Calculations on the As_{C}-N_{C} associate in cubic diamond (C) (charge +1, Cs symmetry, atom: the defect's N, with 2 C and 1 As as neighbours) with r²SCAN yield a single-atom (Einstein) wavenumber (stiffest axis, with all other atoms held) of 1065 cm-1, a single-atom (Einstein) wavenumber (middle axis, with all other atoms held) of 954 cm-1 and a single-atom (Einstein) wavenumber (softest axis, with all other atoms held) of 685 cm-1.
With r²SCAN, we obtain for the F_{O}-Si_{Zr} associate in monoclinic ZrO2 (charge +1, at a 3-fold site of O, C1 symmetry, atom: the defect's Si, with 5 O as neighbours) a single-atom (Einstein) wavenumber (stiffest axis, with all other atoms held) of 535 cm-1, a single-atom (Einstein) wavenumber (middle axis, with all other atoms held) of 485 cm-1 and a single-atom (Einstein) wavenumber (softest axis, with all other atoms held) of 473 cm-1.
With r²SCAN, we obtain for the Cl_{S}-H_{i} associate in molybdenite (MoS2) (P63/mmc, no. 194) (2H polytype, at the measured lattice, charge -1, Cs symmetry, atom: the defect's H, with 2 Mo and 1 Cl as neighbours) a single-atom (Einstein) wavenumber (stiffest axis, with all other atoms held) of 1331 cm-1, a single-atom (Einstein) wavenumber (middle axis, with all other atoms held) of 1193 cm-1 and a single-atom (Einstein) wavenumber (softest axis, with all other atoms held) of 799 cm-1.
With RPBE at r²SCAN's lattice, we obtain for the Ga_{Si}-P_{Si} associate in 4H-SiC (4H polytype, charge 0, Cs symmetry, atom: the defect's P, with 4 C as neighbours) a single-atom (Einstein) wavenumber (stiffest axis, with all other atoms held) of 531 cm-1.
Calculations on Be on Al's site next to S on N's site in wurtzite AlN (P63mc) (charge +1, Cs symmetry, atom: the defect's Be, with 2 N and 1 S as neighbours) with r²SCAN yield a single-atom (Einstein) wavenumber (stiffest axis, with all other atoms held) of 804 cm-1, a single-atom (Einstein) wavenumber (middle axis, with all other atoms held) of 638 cm-1 and a single-atom (Einstein) wavenumber (softest axis, with all other atoms held) of 382 cm-1.
Calculations on the Si_{Ge}-F_{i} associate in Ge (at the measured lattice, charge +1, C1 symmetry, atom: the defect's Si, with 1 F and 3 Ge as neighbours) with r²SCAN yield a single-atom (Einstein) wavenumber (stiffest axis, with all other atoms held) of 446 cm-1, a single-atom (Einstein) wavenumber (middle axis, with all other atoms held) of 376 cm-1 and a single-atom (Einstein) wavenumber (softest axis, with all other atoms held) of 372 cm-1.